We ran RPBE//rev-vdW-DF2 on the reaction Co(Me-amd)* → Co(CH3NC(CH3)NCH2)* + H* on Al/Co-terminated CoAl(110) (Me-amd: N,N'-dimethylacetamidinate) and found that its activation barrier from the adsorbed reactant is 0.39 eV.

We ran DD-r2SCAN on N on O's site in β-Ga2O3 [C2/m] (on the O site with 4 Ga neighbours at a mean 2.01 Å, net spin 1 μB at charge 0 and 0 μB at charge -1, in a metastable form at charge 0) (remark: such values missed their lab check) and found that its vertical emission energy if radiative (electron capture at charge 0) is 1.30 eV and its vertical photoionization energy (electron release from charge -1) is 4.38 eV.

We ran r2SCAN on r2SCAN+rVV10 geometries on a free-standing (101) slab of tetragonal (P42/nmc) ZrO2 with 6 cation layers (indexed on a 3.6 × 3.6 × 5.2 Å cell, 1×2 cell, bare, doped with 2 Y for Zr and 1 O vacancy per 91 Å² cell, dopants in the outermost cation layer) (remark: the same calculation in r2SCAN+rVV10 missed its lab check) and found that its segregation energy from the film's middle (negative if favorable) is -0.854 eV per Y.

When a surface Al atom (bonded to 3 O, and to F of the adsorbate; 0.2 Å above the adsorbate-free surface's top heavy atom) beside reacted SiMe3F (split into C2H6FSi (on Al and O) and CH3 (on Al)) on bare α-Al2O3(0001) (coverage 0.73 per nm²) is calculated with r2SCAN on r2SCAN+rVV10 geometries (remark: other products may be lower), the Bader charge of Al (ground state) is 2.48 e and the Bader charge of Al (with the core hole, counting its charge) is 2.98 e.

We ran rev-vdW-DF2 on r2SCAN+rVV10 geometries on one CO molecule in porous organosilicate glass (SiCOH) with a CH3:Si ratio of 2:3 (Si27C18O45H54 model) (remark: not checked against measurements; the glass is a bond-switching model) and found that its solution energy at the lowest site (from the free gas, negative if bound, median over 5 cells) is -0.22 eV.

We ran rev-vdW-DF2 on interstitial H at the coincidence interface of C54 TiSi2(001) with two sheets of graphene (one solute atom per 0.59 nm², matched at 1:4 surface cells, rotated by 0.1°, graphene strained by -2.8% and -3.4%, with a the shortest axis and c the longest) (remark: the same calculation in r2SCAN missed its lab check; an idealized interface, with no sites tried inside the graphene) and found that its Rice-Wang change in the work of separation per solute atom (negative if embrittling) (solute on the TiSi2 fracture surface) is -0.19 eV.

When Sn–O bond scission in Sn(OH)3-OSn(OH)3, a molecular model of SnO2, via acidic hydrolysis with H3O⁺ in water (4 extra explicit H2O, [etchant] = 1 M, hydrolysis pathway) is calculated with ωB97M-V/C-PCM//B3LYP-D4 (remark: this method missed its lab check; the change with temperature is unreliable; the metal has fewer neighbors than in many solids, so may react far more easily than its film; the metal may hold too few waters; ωB97M-V's barriers on metals are below measured ones; forms with a further bridge, which can be much lower, were left out), the log10 of the Eyring rate per bond in s⁻¹ (80 °C, 1 mol/L of etchant) is 7.3 and the log10 of the Eyring rate per bond in s⁻¹ (160 °C, 1 mol/L of etchant) is 8.3.

We ran r2SCAN+rVV10 on a surface Hf atom (bonded to 6 O, and to F of the adsorbate; 1.6 Å below the adsorbate-free surface's top heavy atom; one of 2 alike) beside intact adsorbed WF6 on hydroxylated monoclinic HfO2(-111), with 2.3 terminal OH and 2.3 bridging OH per nm² (coverage 0.76 per nm²) and found that its shortest bond length Hf-O is 2.01 Å, its longest bond length Hf-O is 2.26 Å and its bond length Hf-F (to the adsorbate) is 2.09 Å.

We ran DD-r2SCAN on hydrogen at an interstitial site next to a fluorine interstitial in cubic CaF2 (calcium fluoride) [Fm-3m, cubic] (ground-state configuration in each charge state) (remark: not checked against measurements) and found that its relaxation volume (charge 0) is 8.9 Å³, its slope of the formation energy with tensile biaxial strain in the (001) plane (charge 0) is -76 meV/%, its slope of the formation energy with tensile strain under uniaxial stress along [110] (charge 0, minimum over orientations) is -38 meV/% and its slope of the formation energy with tensile strain under uniaxial stress along [110] (charge 0, maximum over orientations) is -4 meV/%.

We ran PBE0-D3(BJ)//ωB97X-D3(BJ) on the gas-phase dissociative ionization e⁻ + Co(CO)(NO) → Co(CO)⁺ + NO + 2 e⁻ (remark: not checked against measurements) and found that its thermochemical threshold energy at 0 K is 8.96 eV.

When a substitutional titanium impurity in cubic Ag (silver) [Fm-3m, cubic] is calculated with RPBE (remark: it's magnetic in only some functionals), the local magnetic moment of the Ti defect atom along the cell's is 1.32 μB.

We ran rev-vdW-DF2 on Al in place of one Ni atom 0.2 Å below the Al/Ni-terminated NiAl(110) surface (remark: this method missed its lab check on pure metals) and found that its substitution energy (Al taken from solid Al, Ni returned to ferromagnetic solid Ni) is 0.45 eV and its segregation energy (from the like site 4.2 Å deep, negative if this site is favored) is -1.28 eV.

We ran LAK on r2SCAN geometries on an O atom (bonded to 2 Ga and 2 Zn; 2.94 Å from the defect) at an O vacancy (charge 0; the missing O was bonded to 1 In, 1 Ga and 1 Zn; nearest metals Zn at 1.5 Å, Ga at 1.6 Å, In at 2.5 Å, Ga at 3.1 Å and Ga at 3.1 Å) in a-In–Ga–Zn–O with cation ratio In:Ga:Zn = 1:3:2 (remark: such values missed their lab check; a learned potential made the glass) and found that its quadrupole coupling C_Q of ¹⁷O is -2.59 MHz.

We ran transition-state theory on ωB97M-V//r2SCAN+rVV10 on the reaction [CHO2]* + Mo(CO)6 → [CHO2]Mo(CO)5* + CO at a full inhibitor layer of HCOOH (bound by HCOOH + OH* → CHO2* + H2O; 4.1 per nm²) on a-SiO2 (4.1 OH/nm²) (A = 1.45 nm², P = 10 Pa) (remark: not checked against measurements; one patch of a glass that a learned potential made; the slab has a lower form; with estimated vibrations) and found that its Arrhenius activation energy of desorption of the gaseous product (250 °C) is 0.11 eV and its log10 of the rate constant of desorption of the gaseous product in s⁻¹ (250 °C) is 12.4.

We ran r2SCAN+rVV10 on polar orthorhombic (Pca21) HfO2 with Mo on 12.5% of the cation sites and compensating vacancies on 6.25% of the cation sites (stress-free, one quasi-random Hf26Mo4O64 cell, uniform polarization reversal with oxygen crossing the cation planes, through Pbcm) (remark: this method missed its lab check; real films switch at far lower fields) and found that its intrinsic coercive field from the path's steepest slope (forward) is 23.7 MV/cm and its intrinsic coercive field from the path's steepest slope (backward) is 21.8 MV/cm.

We ran ωB97M-V//ωB97X-D3(BJ) on the gas-phase dissociative electron attachment e⁻ + 4-ClC6H4NH2 → C6H4Cl⁻ (SMILES Clc1cc[c]cc1) + NH2 (parent molecule: 4-chloroaniline) (remark: not checked against measurements) and found that its thermochemical threshold energy at 0 K is 3.04 eV.

We ran DFT (r2SCAN) on an O atom (neighbours Zn at 2.03 Å (which has 5 O), In at 2.05 Å (6 O), In at 2.14 Å (4 O); 3.57 Å from the defect) at an O vacancy holding one H (charge -1; as H on metal; the missing O was bonded to 1 In, 1 Ga and 1 Zn; nearest metals Zn at 1.6 Å, In at 2.0 Å, Ga at 2.5 Å, Zn at 3.1 Å and Zn at 3.5 Å) in amorphous InGaZnO4 (cooled at 270 K/ps) (remark: such values missed their lab check; a learned potential made the glass; it may ionize in a larger cell; metals trap two of the electrons, and in HSE06 such forms are almost never as stable as charge +1; includes a lasting rearrangement of the glass) and found that its quadrupole coupling C_Q of ¹⁷O is 5.28 MHz and its field-gradient asymmetry η is 0.09.

When a silicon interstitial next to a substitutional antimony impurity in diamond cubic silicon [Fd-3m, cubic] (charge 0, spin 1/2, about Cs symmetry, nucleus: Si with 3 Si at 2.30 to 2.34 Å and 1 Sb at 2.45 Å, part of the defect, 2.45 Å from the atom with the most spin) is calculated with DD-PBE0 on HSE06 geometries (remark: the isotropic part lacks core polarization), the isotropic ²⁹Si hyperfine coupling a is 6.25 MHz and the axial ²⁹Si hyperfine coupling b (A∥ = a + 2b) is -0.99 MHz.

We ran hybrid DFT (HSE06) on nitrogen at an interstitial site in triclinic ordered Hf0.5Zr0.5O2 [P-1, triclinic] (ordered phase of the alloy) (remark: the guest may have taken a host atom's site) and found that its distance from the N atom to its nearest neighbour, Zr (charge -3) is 2.07 Å.

We ran DFT (PBEsol) on wurtzite Al0.67Sc0.33N with Ga on 16.7% of the cation sites ((0001) film at +1% biaxial strain, one quasi-random Al24Sc16Ga8N48 cell) (remark: the same calculation in r2SCAN+rVV10 missed its lab check) and found that its optical permittivity perpendicular to c is 5.63 and its optical permittivity along c is 5.95.

When SiPh(OMe)3 adsorbed on TiN(111), with a full layer of NH in the places of the next N (coverage 0.68 per nm², intact) is calculated with rev-vdW-DF2 (remark: not checked against measurements; an idealized termination), the adsorption energy (negative if bound) is -0.77 eV.

We ran rev-vdW-DF2//r2SCAN+rVV10 on the etch step HF(g) → F (on 1 Zr) + H (on 1 O) (HF splitting its H-F bond, starting over Zr and O) on adsorbate-free monoclinic ZrO2(001) (supercell cross-section 1.07 nm²) (remark: not checked against measurements; the surface is metastable, as it has a lower form) and found that its reaction energy (from the separated reactants to the product) is -2.73 eV.

We ran CCSD(T)//PBE0-D3(BJ) on the gas-phase reaction NbCl5 + HF → NbFCl4 + HCl (remark: not checked against measurements; the barrier from the reactants' complex may be much higher) and found that its activation enthalpy at 298 K (one step, from separated reactants) is 8.3 kJ/mol.

We ran DFT (r2SCAN) on a Zn atom (with a share of the trapped electrons; neighbours O at 2.01, 2.15 and 2.22 Å; nearest metal Ga at 2.45 Å; 1.81 Å from the defect) at an O vacancy (charge 0; the missing O was bonded to 1 In, 1 Ga and 2 Zn; nearest metals Zn at 1.8 Å, Ga at 2.1 Å, In at 2.5 Å, Zn at 2.6 Å and Zn at 2.9 Å) in a-In–Ga–Zn–O with cation ratio In:Ga:Zn = 1:1:2 (remark: not checked against measurements; a learned potential made the glass; with the core hole its sign may differ) and found that its initial-state Zn 1s binding-energy shift (relative to its element's mean in the defect-free film) is 0.84 eV and its initial-state Zn 1s binding-energy shift (relative to the same atom without the defect) is 1.03 eV.

When gaseous GaMe2(OH2) (name: aquadimethylgallium) is calculated with ωB97X-D3(BJ), the Ga-C distance (center to ligand) is 1.999 Å, the Ga-O distance is 2.413 Å, the C-Ga-C angle is 119 degrees, the smallest C-Ga-O angle is 92 degrees and the largest C-Ga-O angle is 95 degrees.

We ran r2SCAN on HSE06 geometries on a nickel substitutional on gallium in wurtzite gallium nitride (charge 0, spin 3/2, about C3v symmetry, nucleus: N with 4 Ga at 1.95 to 1.96 Å, 4.9 Å from the atom with the most spin, mean of 6 alike) (remark: in a test radical the isotropic part was over 25% off the all-electron value) and found that its isotropic ¹⁴N hyperfine coupling a is 0.86 MHz and its axial ¹⁴N hyperfine coupling b (A∥ = a + 2b) is 0.28 MHz.

When the gas-phase reaction MoO2(acac)2 + H2 → MoO2H(acac) + Hacac (acac: acetylacetonato) is calculated with ωB97M(2)//PBE0-D3(BJ) (remark: not checked against measurements), the activation enthalpy at 298 K (one step, from separated reactants) is 150.0 kJ/mol.

We ran RPBE on interstitially segregated C at the Σ3 (111)[1-10] STGB in bcc Mo (C boundary coverage Γ = 1/(0.17 nm²), extension normal to the boundary at 0 K with the in-plane lattice clamped, bicrystal with 30 sites, least width 4.5 Å and 14 Å between adjacent boundaries) (remark: not checked against measurements; the boundary with C gave way in part first, so it may depend much on the loading steps; too small to tell from the scatter between runs) and found that its change in the ideal tensile strength from the clean boundary's is -0.4 %.

We ran DFT (r2SCAN) on migration of the nitrogen interstitial in tetragonal TiAl (titanium aluminide) [P4/mmm, tetragonal] (remark: not checked against measurements; run without spin, though r2SCAN would give the crystal moments; reaching this path from the most stable site may cost more) and found that its migration barrier for diffusion within the (001) plane (without zero-point energy) is 2.16 eV and its migration barrier for diffusion within the (001) plane (with zero-point energy) is 2.13 eV.

When an O monovacancy next to 2 Al substituted for 2 Hf near the interface of amorphous In2O3 capped with amorphous HfO2 (0.0 Å into the a-HfO2 from interface 1) is calculated with hybrid DFT (HSE06) (remark: one site in one model), the net spin moment (charge state +1) is 1 μB and the largest Hirshfeld spin of one atom, on O (charge state +1) is 0.54 μB.

We ran ωB97M-V/SMD//B3LYP-D4 with no outer waters on the [MoOF4(OH)]²⁻ anion in water (octahedral, spin multiplicity 2) and found that its intrinsic atomic orbital charge on Mo is 1.92 e, its mean intrinsic atomic orbital charge per F ligand is -0.68 e, its intrinsic atomic orbital charge on the oxo ligand is -0.66 e, its intrinsic atomic orbital charge on the hydroxide ligand is -0.54 e, its intrinsic atomic orbital charge on the most positive H is 0.382 e and its spin population on Mo is 0.95.

When orthorhombic Ba2Pd [Pnma, orthorhombic] (r2SCAN-relaxed structure, b < a < c) is calculated with r2SCAN + Boltzmann transport with a constant mean free path (remark: not checked against measurements), the transverse orbital magnetoresistance Δρ/ρ (averaged over three axes, with field times mean free path at 100 T nm) is 2.9 %, the transverse orbital magnetoresistance Δρ/ρ (averaged over three axes, with field times mean free path at 1000 T nm) is 65 %, the longitudinal orbital magnetoresistance Δρ/ρ (averaged over three axes, with field times mean free path at 100 T nm) is 1.3 % and the longitudinal orbital magnetoresistance Δρ/ρ (averaged over three axes, with field times mean free path at 1000 T nm) is 24 %.